First-principles data

According to TM, tetragonal AlRuW (I4mm, No. 107) has a volume per atom of 14 A^3/atom.
At the DFT (PBEsol) level, orthorhombic Al₃Au₅PdZr₃ (Imm2, No. 44) shows a formation enthalpy of -0.6 eV/atom.